{"formula": "amorphous oxide with a metal composition of In:Ga:Zn = 1:3:6", "case": "Zn atom (bonded to 4 O; 3.33 Å from the defect) at an O vacancy (charge +2; the missing O was bonded to 2 Ga and 1 Zn; nearest metals Ga at 1.6 Å, Ga at 2.0 Å, Zn at 2.4 Å, Ga at 3.3 Å and Zn at 3.3 Å)", "xc": "r2SCAN meta-GGA", "remark": "such values missed their lab check; a learned potential made the glass; includes a lasting rearrangement of the glass", "quadrupole coupling C_Q of ⁶⁷Zn [MHz]": 38.7, "field-gradient asymmetry η": 0.83}
{"formula": "non-crystalline In-Zn oxide of metal composition In:Zn = 1:5", "case": "Zn atom (bonded to 4 O; 3.56 Å from the defect) at an O vacancy holding one H (charge +1; as H on metal; the missing O was bonded to 2 In and 2 Zn; nearest metals Zn at 1.9 Å, In at 2.2 Å, In at 2.4 Å, Zn at 2.7 Å and Zn at 3.6 Å)", "xc": "LAK on r²SCAN geometries", "remark": "such values missed their lab check; a learned potential made the glass", "quadrupole coupling C_Q of ⁶⁷Zn [MHz]": 14.0}
{"formula": "non-crystalline In-Zn oxide of metal composition In:Zn = 1:2", "case": "Zn atom (bonded to 3 O and 1 H; to 5 O without the defect; 1.73 Å from the defect) at an O vacancy holding one H (charge -1; as H on metal; the missing O was bonded to 4 Zn; nearest metals Zn at 1.7 Å, Zn at 1.7 Å, Zn at 1.9 Å, Zn at 2.3 Å and Zn at 3.2 Å)", "xc": "HSE06 on r²SCAN geometries", "remark": "such values missed their lab check; a learned potential made the glass; it may ionize in a larger cell; metals trap two of the electrons, and in HSE06 such forms are almost never as stable as charge +1; the sign means little, as η is near 1", "quadrupole coupling C_Q of ⁶⁷Zn [MHz]": -16.7}
{"formula": "non-crystalline Ga-Zn oxide of metal composition Ga:Zn = 1:2", "case": "Zn atom (bonded to 5 O at 1.99 to 2.13 Å), defect-free, quenched sample 3", "xc": "r2SCAN meta-GGA", "remark": "such values missed their lab check; a learned potential made the glass", "quadrupole coupling C_Q of ⁶⁷Zn [MHz]": -10.4, "field-gradient asymmetry η": 0.39}
{"formula": "non-crystalline Ga-Zn oxide of metal composition Ga:Zn = 1:5", "case": "Zn atom (neighbours O at 1.92, 1.97 and 1.98 Å; H at 1.66 Å; nearest metal Zn at 2.52 Å; 1.66 Å from the defect) at interstitial H (charge -1; as H on metal; nearest metals Zn at 1.7 Å, Zn at 1.7 Å, Ga at 2.9 Å, Zn at 3.2 Å and Zn at 3.2 Å)", "xc": "LAK on r²SCAN geometries", "remark": "such values missed their lab check; a learned potential made the glass; usually not the lowest form at this charge", "quadrupole coupling C_Q of ⁶⁷Zn [MHz]": -15.4, "field-gradient asymmetry η": 0.78}
{"formula": "amorphous Ga-Zn oxide (Ga:Zn = 1:1)", "case": "Zn atom (bonded to 4 O; 2.42 Å from the defect) at interstitial H (charge +1; as a hydroxyl; nearest metals Zn at 2.4 Å, Zn at 2.4 Å, Zn at 2.6 Å, Ga at 2.7 Å and Zn at 2.7 Å)", "xc": "r2SCAN meta-GGA", "remark": "such values missed their lab check; a learned potential made the glass; includes a lasting rearrangement of the glass", "quadrupole coupling C_Q of ⁶⁷Zn [MHz]": 15.6, "field-gradient asymmetry η": 0.59}
{"formula": "non-crystalline In-Zn oxide of metal composition In:Zn = 1:3", "case": "Zn atom (bonded to 4 O at 1.98 to 2.03 Å), defect-free, quenched sample 7", "xc": "HSE06 on r²SCAN geometries", "remark": "such values missed their lab check; a learned potential made the glass; the sign means little, as η is near 1", "quadrupole coupling C_Q of ⁶⁷Zn [MHz]": 10.4}
{"formula": "non-crystalline In-Zn oxide of metal composition In:Zn = 1:1", "case": "Zn atom (bonded to 4 O at 1.93 to 2.05 Å), defect-free, quenched sample 6", "xc": "HSE06 on r²SCAN geometries", "remark": "such values missed their lab check; a learned potential made the glass", "quadrupole coupling C_Q of ⁶⁷Zn [MHz]": 17.9}
{"formula": "non-crystalline Ga-Zn oxide of metal composition Ga:Zn = 2:1", "case": "Zn atom (bonded to 4 O; 3.72 Å from the defect) at an O vacancy (charge 0; the missing O was bonded to 2 Ga and 1 Zn; nearest metals Ga at 1.5 Å, Ga at 1.7 Å, Zn at 2.6 Å, Zn at 3.2 Å and Ga at 3.6 Å)", "xc": "HSE06 on r²SCAN geometries", "remark": "such values missed their lab check; a learned potential made the glass; the sign means little, as η is near 1", "quadrupole coupling C_Q of ⁶⁷Zn [MHz]": -13.5}
{"formula": "amorphous In-Ga-Zn oxide (In:Ga:Zn = 1:1:4)", "case": "Zn atom (bonded to 4 O; 3.98 Å from the defect) at an O vacancy (charge 0; the missing O was bonded to 4 Zn; nearest metals Zn at 1.6 Å, Zn at 1.9 Å, Zn at 1.9 Å, Zn at 3.0 Å and In at 3.6 Å)", "xc": "r2SCAN meta-GGA", "remark": "such values missed their lab check; a learned potential made the glass", "quadrupole coupling C_Q of ⁶⁷Zn [MHz]": 22.1, "field-gradient asymmetry η": 0.58}
{"formula": "amorphous oxide with a metal composition of In:Ga:Zn = 5:1:6", "case": "Zn atom (bonded to 4 O; 2.73 Å from the defect) at interstitial H (charge +1; as a hydroxyl; nearest metals In at 2.6 Å, Zn at 2.7 Å, In at 2.8 Å, In at 2.8 Å and Ga at 2.9 Å)", "xc": "LAK on r²SCAN geometries", "remark": "such values missed their lab check; a learned potential made the glass", "quadrupole coupling C_Q of ⁶⁷Zn [MHz]": -19.9}
{"formula": "amorphous oxide with a metal composition of In:Ga:Zn = 5:1:3", "case": "Zn atom (bonded to 5 O at 1.92 to 2.35 Å), defect-free, quenched sample 5", "xc": "r2SCAN meta-GGA", "remark": "such values missed their lab check; a learned potential made the glass", "quadrupole coupling C_Q of ⁶⁷Zn [MHz]": -17.6, "field-gradient asymmetry η": 0.70}